crystal  symmetry  case  method  remark  result
wurtzite gallium(III) nitride  -  complex of lithium substituting for gallium and a nitrogen monovacancy, charge +1, atom: Li with 3 N at 1.93 to 1.94 Å, part of the defect  HSE06 ΔSCF on r²SCAN geometries  such values missed their lab check, which had only other elements  core-level Li 1s binding-energy shift (relative to Li on Ga's site at charge -2) 1.67 eV
amorphous In-Ga oxide (In:Ga = 1:2)  -  O atom (bonded to 3 Ga; 2.77 Å from the defect) at interstitial H (charge +1; as a hydroxyl; nearest metals Ga at 2.2 Å, Ga at 2.4 Å, Ga at 2.5 Å, In at 2.9 Å and Ga at 3.3 Å)  r²SCAN  such values missed their lab check; a learned potential made the glass  quadrupole coupling C_Q of ¹⁷O 6.68 MHz; field-gradient asymmetry η 0.06
Si(100)-(2×1), with one F on each dimer atom  -  N atom (bonded to 2 C and Hf, and to Si of the surface) of intact adsorbed HfCp(NMe2)3, coverage 0.85 per nm²  r²SCAN ΔSCF on r²SCAN+rVV10 geometries  its lab check passed, but had no case like this; partly dissociated, with a bond stretched by over 18%; at best metastable, as a reacted form is lower  core-level N 1s binding energy (from the vacuum level of the adsorbate-free surface, calibrated to one measured line) 404.94 eV
interstitial Ni in amorphous Zr2Al2O7  -  average of the lowest-energy sites of the cells  HSE06 on r²SCAN geometries  not checked against measurements; a learned potential made the glass; charge or spin leaves the guest in some cells; an electronic state is unsure  transition level above valence band (+1/0) 4.29 eV; transition level above valence band (0/-1) 4.43 eV
AlN  P63mc  Ga on Al's site at the perfect basal screw dislocation, Burgers vector 1/3⟨11-20⟩, line along ⟨11-20⟩, core structure: shuffle set, in the middle of a six-membered ring, one defect per 12.4 Å of line  r²SCAN  this method missed its lab check in Si  binding energy to the dislocation (positive if they attract, Fermi level 0.28 eV above the valence band) 0.24 eV; binding energy to the dislocation (positive if they attract, Fermi level 4.6 eV above the valence band) 1.24 eV
unsupported 6-cation-layer Hf0.5Zr0.5O2 (-111) slab cleaved from the monoclinic P21/c phase  -  Dy-doped on Hf sites, 2 Dy and 1 O vacancy per 44 Å² cell, Hf and Zr alternating by plane, bare, dopants in the outermost cation layer  r²SCAN+rVV10  not checked against measurements; the k-mesh can miss a band edge; 4f levels left out  ionisation energy (face near the dopants) 5.74 eV; ionisation energy (far face) 6.84 eV; electron affinity (face near the dopants) 1.83 eV; electron affinity (far face) 2.93 eV; computed band gap (counting any surface states) 3.9 eV
amorphous SiO2 with 4.1 OH per nm²  -  O atom (bonded to H, and to Si of the surface; donating an H bond to O) of intact adsorbed OH, coverage 0.69 per nm²  PBEsol ΔSCF on r²SCAN+rVV10 geometries  its lab check passed, but had no case like this; one small patch, and a learned potential made the glass; the surface is metastable, as it has a lower form; a bond of the surface opens  core-level O 1s binding energy (from the vacuum level of the adsorbate-free surface, calibrated to one measured line) 537.75 eV; core-level O 1s binding-energy shift (relative to the substrate's own line) -0.41 eV
a-InGaO (In:Ga = 2:1)  -  O atom (bonded to 2 In and 2 Ga; 3.94 Å from the defect) at interstitial H (charge -1; as H on metal; nearest metals In at 1.7 Å, Ga at 2.6 Å, In at 2.8 Å, In at 3.0 Å and In at 3.4 Å)  r²SCAN  such values missed their lab check; a learned potential made the glass; usually not the lowest form at this charge; includes a lasting rearrangement of the glass; the sign means little, as η is near 1  quadrupole coupling C_Q of ¹⁷O -1.73 MHz; field-gradient asymmetry η 0.97